[PET-OMat-S (machine-learned potential)] In5PAs4 (I-4m2), +3% uniaxial strain along [110], other dimensions held: strain energy = 6.074 meV atom⁻¹, uniaxial stress (tension positive) = 2.182 GPa
[PBE+D3(BJ)] Li2GeS3 (Cc), +2.25% shear strain between [001] and [010] (remark: doubtful: it includes the strain energy of another functional's geometry): strain energy = 0.732 meV atom⁻¹
[DFT (PBEsol)] SrPbTi2O6 (I-42m), +4.5% biaxial strain in the (001) plane: strain energy = 43.96 meV atom⁻¹, mean in-plane stress σ_∥ (positive = tensile) = 12.72 GPa
[PBE+D3(BJ)] BiSbSe3, ultrathin sheet, +4% biaxial strain in its plane: strain energy = 23.34 meV atom⁻¹, avg. in-plane σ_2D (tension > 0) = 3.067 N/m